Crystal & Space group & Case & Method & Remark & Result \\
\hline
CdSiP$_2$ chalcopyrite & - & As replacing Si (AsSi) & r2SCAN with HSE06 band edges & - & emission width at 300 K (hole capture at charge 0) 0.26 eV \\
AlN & - & Mg replacing Al (MgAl) & r2SCAN with HSE06 band edges & further charges may be stable & emission width at 300 K (electron capture at charge 0) 0.56 eV \\
ZnO & - & As replacing O (AsO) & r2SCAN with HSE06 band edges & further charges may be stable & emission width at 300 K (hole capture at charge -1) 0.44 eV \\
Mg$_8$B$_5$N$_{10}$I & Imma, orthorhombic & Li replacing Mg (LiMg), 8i site at (0.2, 0.25, 0.03) & r2SCAN with HSE06 band edges & further charges may be stable & emission width at 300 K (electron capture at charge 0) 0.58 eV \\
BaTe$_3$ & P-42$_1$m, tetragonal & Te vacancy defect (VTe), at (0.2, 0.7, 0.5) on a 4e lattice site & r2SCAN+rVV10 with HSE06 band edges & further charges may be stable & emission width at 300 K (hole capture at charge -2) 0.37 eV \\
Mg$_2$Si$_2$AsP$_3$ & C2, monoclinic & As vacancy defect (VAs) & r2SCAN with HSE06 band edges & - & emission width at 300 K (electron capture at charge +1) 0.33 eV \\
cuspidine-type Pr$_4$Ga$_2$O$_9$ & - & O vacancy defect (VO), at (0.42, 0.0, 0.11) on a 4e lattice site & r2SCAN with HSE06 band edges & further charges may be stable & emission width at 300 K (hole capture at charge +1) 0.58 eV \\
SrBi$_6$O$_4$(PO$_4$)$_4$ & P-1, triclinic & antisite Sr on the Bi sublattice (SrBi), 2i site at (0.44, 0.79, 0.08) & r2SCAN with HSE06 band edges & further charges may be stable & emission width at 300 K (electron capture at charge 0) 0.67 eV \\
CaCo$_2$O$_4$ & Pnma, orthorhombic & O vacancy defect (VO), 4c site (0.08, 0.25, 0.57) & r2SCAN with HSE06 band edges & - & emission width at 300 K (electron capture at charge +1) 0.30 eV \\
Cs3Pr2PmS6 & C2/m & Cs vacancy, site 4g at 0 0.33 0 & r2SCAN+rVV10 with HSE06 band edges & further charges may be stable & emission width at 300 K (electron capture at charge 0) 0.38 eV \\
BiIn$_2$GaS$_6$ & P2$_1$/m, monoclinic & antisite In on the Bi sublattice (InBi) & r2SCAN+rVV10 with HSE06 band edges & further charges may be stable & emission width at 300 K (hole capture at charge -1) 0.37 eV \\
orthorhombic As$_2$O$_5$ & - & Ge replacing As (GeAs), 4a (0.12, 0.65, 0.9) & r2SCAN with HSE06 band edges & - & emission width at 300 K (electron capture at charge 0) 0.72 eV \\
Sm2O2(CN2) & P-3m1, #164 & Sm-site Mg & r2SCAN with HSE06 band edges & further charges may be stable & emission width at 300 K (electron capture at charge 0) 0.54 eV \\
Ba$_6$SnNb$_4$O$_{18}$ & R-3m, rhombohedral & O vacancy defect (VO), 18h site at (0.16, 0.84, 0.53) & r2SCAN with HSE06 band edges & further charges may be stable & emission width at 300 K (hole capture at charge +1) 0.68 eV \\
monoclinic As2Se3 & P21/c & interstitial Ni & DD-RSH-CAM & further charges may be stable & emission width at 300 K (hole capture at charge +1) 0.23 eV \\
CdS & P6$_3$mc, hexagonal & Cd vacancy defect (VCd), 2b position, fractional coordinates 1/3, 2/3, 0.25 & r2SCAN+rVV10 with HSE06 band edges & further charges may be stable & emission width at 300 K (electron capture at charge -1) 0.36 eV \\
SrAl2Se4 & Cccm & Si on Al's site & r2SCAN+rVV10 with HSE06 band edges & further charges may be stable & emission width at 300 K (hole capture at charge 0) 0.48 eV \\
Sr$_2$RhTaO$_6$ & I4/m, tetragonal & Ta vacancy defect (VTa) & r2SCAN with HSE06 band edges & further charges may be stable & emission width at 300 K (electron capture at charge -4) 0.32 eV \\
Zn$_2$AlO$_2$N & Cmc2$_1$, orthorhombic & O vacancy defect (VO) & r2SCAN with HSE06 band edges & further charges may be stable & emission width at 300 K (electron capture at charge +2) 0.56 eV \\
PtIn$_6$Ge$_2$O$_9$ & Fm-3m, cubic & Eu replacing In (EuIn) & r2SCAN with HSE06 band edges & - & emission width at 300 K (hole capture at charge 0) 0.40 eV \\
Sn(SeO$_3$)$_2$ & P2$_1$/c, monoclinic & Al replacing Sn (AlSn) & r2SCAN with HSE06 band edges & further charges may be stable & emission width at 300 K (electron capture at charge 0) 0.67 eV \\
HoAl3(BO3)4 & R32 & Zr on Ho's site & r2SCAN with HSE06 band edges & - & emission width at 300 K (hole capture at charge 0) 0.74 eV \\
SrY$_2$O$_4$ & Cmcm, orthorhombic & O self-interstitial (O$_{\mathrm{i}}$) & r2SCAN with HSE06 band edges & - & emission width at 300 K (hole capture at charge -2) 0.67 eV \\
KCu$_2$NbSe$_4$ & Ama2, orthorhombic & Se self-interstitial (Se$_{\mathrm{i}}$) & r2SCAN+rVV10 with HSE06 band edges & - & emission width at 300 K (hole capture at charge -1) 0.45 eV \\